Calculated properties

| crystal | space group | case | experiment | functional | remark | result |
|---|---|---|---|---|---|---|
| Y12Hf11WN24 | P-3m1 | - | - | DFT (r2SCAN) | - | B_0 225 GPa |
| Al2 Cu2 Se1 Te3(010) surface | Pmn21 | - | - | r2SCAN+rVV10 | - | ionisation energy 4.71 eV |
| Ag1 Al1 Br6 Ni1 | R3 | compare: mixture | - | DFT (PBEsol) | - | V_0 (PBEsol) 26.10 Å^3/atom; E_f (PBEsol) -0.661 eV atom⁻¹; highest PBEsol on-site magnetic moment 1.36 Bohr magnetons |
| Ba11 Bi1 Cu6 O36 W6 | P1 | - | - | r2SCAN+U | - | decomposition energy ΔE_d (compound minus competing phases) 30 meV/atom; DOS at E_F 0.10 per eV per atom |
| H1 Ir1 Ru3 Te8 | P-1 | treated as non-magnetic | - | DFT (r2SCAN) | - | atomic volume 21.1 Å^3/atom |
| Be1 Ge4 Sb2 Ti3 | P4/nmm | - | - | DFT (r2SCAN) | - | formation enthalpy -0.31 eV atom⁻¹ |
| I5 Sn1 Y1 | C2/m | - | - | hybrid DFT (HSE06) | - | computed minimum direct band gap 3.33 eV |
| Al1 Ga3 N4 | Pmn21 | - | Al0.25Ga0.75N (alloy): optical gap = 4.2 eV (film, nanostructure, 10 K, approximate absorption edge, waveguide layer in GaN quantum dot heterostructure, photoluminescence excitation) | hybrid DFT (HSE06) | - | computed band gap 3.79 eV |
| C2 Hf3 Pt2 | R-3m | - | - | DFT (r2SCAN) | - | magnetic moment per atom 0.00 Bohr magnetons per atom |
| KDyP2O7·2H2O | P21/c | - | - | DFT (r2SCAN) | - | electronic dielectric permittivity ε_el (r2SCAN meta-GGA) 2.41 |
| Ca1 Ge2 Th1 | Cmcm | - | - | DFT (r2SCAN) | - | magnetic moment per atom 0.00 Bohr magnetons per atom |
| rhombohedral GeSe | - | - | GeSe (Pnma): density = 5.6 g/cm³ | DFT (PBEsol) | - | mass per unit volume 5.75 g/cm³; decomposition energy ΔE_d (compound minus competing phases) 7 meV/atom |
| Dy1 Rb1 S2 | R-3m | - | - | hybrid DFT (HSE06) | 4f levels left out | computed minimum direct band gap 3.92 eV; computed band gap with SOC 3.13 eV |
| Ca3 Hf4 O12 Sr1 | R3c | - | - | DFT (r2SCAN) | - | B_0 163 GPa |
| Cl8 Ge1 H8 S8 Zn7 | P1 | - | - | hybrid DFT (HSE06) | - | computed minimum direct band gap 4.42 eV; computed band gap with SOC 4.41 eV |
| Ba2 Cs1 F1 O6 Pu2(100) surface | Cmcm | slab: large | - | the study of adsorption in HSE06+D4 (starting from r2SCAN+rVV10's structures) | - | CO adsorption energy (HSE06+D4) -0.50 eV |
| Cu6 Ni1 Zn8 | Pm-3m | - | - | DFT (r2SCAN) | - | shear modulus 35 GPa; modulus of elasticity 96 GPa |
| Al1 Ba3 Nb1 O12 Ta2 | C2/m | - | - | hybrid DFT (HSE06) | - | magnetic moment per atom 0.00 Bohr magnetons per atom |
| Bi2 C2 Hf4 Zn1 | R3m | - | - | DFT (r2SCAN) | - | B_0 63 GPa |
| C4 N1 Ti4 V1(001) surface | I4/m | - | - | DFT (r2SCAN) | - | surface energy γ 1.51 J/m2 |
| S2 Se1 Te1 Zn4 | I-4 | - | - | DFT (r2SCAN) | - | shear modulus 31 GPa; modulus of elasticity 81 GPa |
| C9 Sn2 Ti10 | R-3m | - | - | DFT (r2SCAN) | - | mass per unit volume 5.55 g/cm³; decomposition energy ΔE_d (compound minus competing phases) 30 meV/atom; energy of cohesion 6.68 eV atom⁻¹; DOS at E_F 0.26 per eV per atom |
| Sr2MgO2Br2 | I4/mmm | - | - | hybrid DFT (HSE06) | - | computed minimum direct band gap 5.64 eV |
| TiO2 | Pbcn | - | - | DFT (r2SCAN) | - | static relative permittivity ε_r screening a point charge 242.0 |
| β-Li3TaO4 | - | neutral missing Ta atom | - | DFT (r2SCAN) | - | total magnetic moment difference (cell with one vacancy minus perfect cell) 1 Bohr magnetons |
| As7 O20 Sb1 | P1 | - | - | DFT (r2SCAN) | - | formation enthalpy -1.19 eV atom⁻¹ |
| Bi4 Li4 Ra3 | Immm | - | - | r2SCAN+rVV10 | - | atomic volume 32.0 Å^3/atom |
| Ca1 S3 Zr1 | R-3 | - | - | DFT (r2SCAN) | - | magnetic moment per atom 0.00 Bohr magnetons per atom |
| dimorphite (As4S3) | - | - | - | evGW0 from r2SCAN | - | evGW0 direct band gap 3.54 eV |
| Nd7ThRu8O24 | Pm | - | - | DFT (r2SCAN) | - | B_0 203 GPa |
| BaSc2Te4 | Cmcm | (130) surface | - | DFT (r2SCAN) | - | surface energy γ 0.34 J/m2 |
| As1 Be2 In1 Te2 | Cmc21 | - | - | r2SCAN+rVV10 | - | mass per unit volume 5.33 g/cm³; decomposition energy ΔE_d (compound minus competing phases) 12 meV/atom; energy of cohesion 3.50 eV atom⁻¹ |